First-principles data

We ran PBEsol on intergranular chlorine diffusion along the Σ3(111)[1-10] symmetrical tilt boundary in fcc iridium (remark: the same calculation in r2SCAN missed its lab check) and found that its total activation energy for diffusion along [1-10] is 3.09 eV, its total activation energy for diffusion along [11-2] is 3.09 eV, its change in diffusion activation energy from bulk to boundary (direction of lowest activation energy) is -0.38 eV and its activation enthalpy of s·δ·D_gb relative to volume diffusion, lowest-energy direction is -0.77 eV.

We ran r2SCAN on C diffusion along the Σ7 (0001) twist grain boundary in hcp Ru (remark: this method missed its lab check) and found that its total activation energy for diffusion along [3-1-20] is 1.89 eV, its total activation energy for diffusion along [-15-40] is 1.89 eV, its change in diffusion activation energy from bulk to boundary (direction of lowest activation energy) is 0.43 eV and its activation enthalpy of s·δ·D_gb relative to volume diffusion, lowest-energy direction is -0.92 eV.

When GB diffusion of Ta in the Σ5 (310)[001] symmetric tilt GB of fcc Rh is calculated with RPBE (remark: the same calculation in r2SCAN missed its lab check), the total activation energy for diffusion along [001] is 1.55 eV, the total activation energy for diffusion along [1-30] is 1.68 eV, the change in diffusion activation energy from bulk to boundary (direction of lowest activation energy) is -1.90 eV and the activation enthalpy of s·δ·D_gb relative to volume diffusion, lowest-energy direction is -2.10 eV.